formula  symmetry  case  theory  remark  result
HfZrO4  Pc  W on Hf's site next to interstitial H, net spin 1 μB at charge +2 and 2 μB at charge +1, in a metastable form at charge +1  DFT (r2SCAN)  the pair isn't bound at some charges; the host also self-traps holes; such barriers missed their lab check, and real ones can be far lower  classical activation energy for hole capture at charge +1, from the CC diagram 0.99 eV; ΔEb for h⁺ capture (Marcus), initial charge state +1 0.93 eV
c-BN:Be (F-43m) with Be_B on 3.12% of B sites, 2.7×10²¹ cm⁻³  -  neutral dopants on a regular lattice, r2SCAN cell of the dopant-free crystal, SOC off  TASK on r2SCAN geometries  the same calculation in HSE06 missed its lab check  optical mass m_opt of the pristine host in the rigid-band approximation (RBA) at equivalent hole doping 0.693 m0; unscreened free-carrier plasma energy from rigid emptying of the undoped host's valence bands to the same hole concentration 2.30 eV